Pb4S2SeTe (Pm), neutral Te vacancy, 32-atom cell by r²SCAN+rVV10 → mean radial shift ⟨Δr⟩ of the defect's first neighbours (negative if inward) -0.184 Å, maximum host-atom displacement Δr_max 0.253 Å
ZrPd5Ag2 (I4/mmm) by HSE06 → calculated energy gap 0.00 eV
Sr2Cu3Al6 (P-62m), (10-10) surface, 13.4 Å film by PBEsol → density of electronic states g(E) within roughly 0.2 eV on either side of the Fermi level 0.380 states/eV per atom
Ga5Sc4Ca (P4/mmm, No. 123) by PBEsol → heat of formation -0.60 eV atom⁻¹
Al2MgSe4 (P-42m, No. 111), Ga on the Al site, 1 in 8 by optB88-vdW (remark: doubtful: it includes the strain energy of another functional's geometry) → energy of substitution 1.00 eV
ThCr2Si2-type HoFe2Si2 (I4/mmm) by PBEsol → volume per atom 14.4 Å³ per atom
Pd4Nb4Si3Ge (Pm, No. 6) by r2SCAN → volume per atom 15.3 Å³ per atom
GaCoMo (F-43m, No. 216), Mn on the Co site, 1 in 8 by r2SCAN (remark: doubtful) → energy of substitution 1.18 eV